First-principles data

r2SCAN meta-GGA predicts that P substituting for W at the coincidence interface of tetragonal WSi2(110) with Ta-terminated WC-type TaN(0001) (W-site substitutional solute 0.5 Å off the interface plane, 1 solute per 0.71 nm², 4:9 surface-cell ratio, 0.2° in-plane rotation, TaN under 3.1% and 2.3% strain) (remark: not checked against measurements; an idealized interface, with no sites tried inside the TaN; the solute relaxes over 1 Å off that site) has a ΔE_seg from a substitutional site in bulk WSi2 (negative = attractive) of -2.38 eV.

r2SCAN meta-GGA gives P on Si sites at the (211) twin boundary in C11b WSi2 (substitutional at the most open Si site, one solute per 0.85 nm²) (remark: not checked against measurements) a ΔE_seg from a substitutional site in bulk WSi2 (negative = attractive) of -0.11 eV.

r2SCAN meta-GGA gives Cu substituting for Si at the coincidence interface of tetragonal WSi2(110) with N-terminated TiN(111) (solute replacing the most open Si atom, one per 0.71 nm², 4:9 surface-cell coincidence, 0.2° rotation, strain on TiN 1.2% and 0.4%) (remark: not checked against measurements; an idealized interface, with no sites tried inside the TiN) a ΔE_seg from a substitutional site in bulk WSi2 (negative = attractive) of 0.08 eV.